formula & space group & system & method & remark & result \\
\hline
indium gallium oxide (amorphous, 1 In per 5 Ga) & - & Ga atom (bonded to 4 O at 1.83 to 1.86 Å) (the 3rd highest in coupling of 3 such), quenched structure 3, no defects & r2SCAN with semicore states & such values missed their lab check; a learned potential made the glass & quadrupole coupling C_Q of ⁷¹Ga 9.5 MHz \\
otherwise H-saturated 2×1 Si0.25Ge0.75(001) surface & - & band of the antisymmetric B-H stretch of BH2 bonded to two Si (one mode per cell) at the reacting site after the step B2H6(g) → BH3* + BH3(g) (at the two atoms of one dimer (bare Si and bare Si)), cell area 2.5 nm² & rev-vdW-DF2 & not checked against measurements; the product may have lower forms & infrared intensity (per cell, field normal to the surface) 0.0 km/mol \\
zircon (ZrSiO4) & - & complex formed by the oxygen vacancy and an yttrium atom occupying a zirconium lattice site, charge 0, spin 1/2, about Cs symmetry, nucleus: O with 1 Si at 1.62 Å, 1 Zr at 2.12 Å and 1 Y at 2.34 Å, 3.53 Å from the atom with the most spin, mean of 2 alike & r2SCAN on HSE06 geometries & this charge is never the stable one & quadrupole coupling eQVzz/h of ¹⁷O -2.98 MHz; net spin on the atom (in its Voronoi cell) 0.019 electrons \\
cubic MgO & Fm-3m, #225 & complex formed by a nitrogen atom occupying an oxygen lattice site and a lithium atom occupying a magnesium lattice site, charge 0, spin 1, about C2v symmetry, nucleus: N with 5 Mg at 2.19 to 2.25 Å and 1 Li at 2.28 Å, part of the defect and with the most spin & r2SCAN on HSE06 geometries & - & quadrupole coupling eQVzz/h of ¹⁴N -7.01 MHz; net spin on the atom (in its Voronoi cell) 1.501 electrons \\
reaction Ru(cymene)(chd)* + O* → Ru(cyclo[CH2CHCHCHCHCH])(cymene)* + OH* on Ru(10-11) & - & chd: 1,3-cyclohexadiene, cymene: p-cymene & harmonic transition-state theory on RPBE//rev-vdW-DF2 & an adsorbate's ring lies on the surface, and has nearly left its metal & log10 of the backward rate constant in s⁻¹ (300 °C, per site at unit coverages) -18.4 \\
gaseous NiCpF & - & name: (cyclopentadienyl)fluoronickel & binary-encounter-Bethe (BEB) theory on G0W0 levels//ωB97X-D3(BJ) & not checked against measurements & peak total electron-impact ionization cross section 15.4 Å²; electron energy at the peak of the ionization cross section 92 eV \\
Co_3 supported on α-cristobalite SiO2(101) at a surface NH2 coverage of 4.9 nm⁻² & - & lowest in energy among the heaped or upright isomers & r2SCAN+rVV10 & the surface is metastable, as it has a lower form & shortest Co-Co distance within the cluster 2.25 Å; shortest distance to a surface N atom 1.99 Å; net Bader charge on the cluster -0.05 e; net Hirshfeld spin moment on the cluster 5.1 μB; adhesion energy against the free cluster frozen in this shape (positive if bound) 1.89 eV \\
hydroxylated monoclinic HfO2(001) slab carrying 7.6 bridging OH groups per square nanometer & - & band of the bend of OH bonded to two Hf (the 2nd highest in wavenumber of 4 such; one mode per cell) at the reacting site after the step O-H* + MoO2Cl2 → O-MoO2Cl* + HCl, cell area 1.1 nm² & rev-vdW-DF2 & not checked against measurements; the product may have lower forms & infrared intensity (per cell, field normal to the surface) 0.2 km/mol \\
zinc-blende SiGe & F-43m & P on Ge's site next to interstitial O, an ordered alloy, charge +1, Cs symmetry, local vibrational mode: the 3rd highest of 7, mainly a stretch of Si-P & DFT (r2SCAN) & - & share of the mode's kinetic energy (on the defect's P) 0.47; share of the mode's kinetic energy (on a Si 2.29 Å from the defect's P) 0.32; share of the mode's kinetic energy (on a Si 1.60 Å from the defect's O) 0.10; share of the mode's kinetic energy (on a Si 2.37 Å from the defect's P, the higher in share of 2 such) 0.03; share of the mode's kinetic energy (on a Si 2.37 Å from the defect's P, the lower in share of 2 such) 0.03; angle of the motion from a ⟨110⟩ direction (for the defect's P) 11 degrees \\
gas-phase dissociative electron attachment e⁻ + ScPhCl2 → ScCl2⁻ + Ph & - & - & PBE0-D3(BJ)//ωB97X-D3(BJ) & not checked against measurements & thermochemical threshold energy at 0 K 1.95 eV \\
wurtzite AlN & P63mc, #186 & vanadium atom occupying an aluminum lattice site, neutral defect with 2 unpaired electrons & PBEsol (partly with r2SCAN force constants) + T-matrix & not checked against measurements; leaves out scattering by the defect's spin or reorientation & lowest resonant phonon-scattering frequency (sharp or broad, from the scattering phase shifts) 4.2 THz \\
slab model of the orthorhombic Pca21 Hf0.5Zr0.5O2 (111) surface (free-standing, 6 cation layers) & - & polar axis c, Hf and Zr in alternate planes, with 1 × (OH⁻ added on the positive face and H⁺ added on the negative face), doped with 2 Gd for Hf and 1 O vacancy per 45 Å² cell, dopants in the outermost cation layer at the polarization's negative face & one-shot HSE06 on r2SCAN+rVV10 orbitals and geometries & the same calculation in r2SCAN+rVV10 missed its lab check; includes a lasting rearrangement of the host; the doped film is only metastable with the dopants in the middle & segregation energy from the film's middle (negative if favorable) -0.732 eV per Gd \\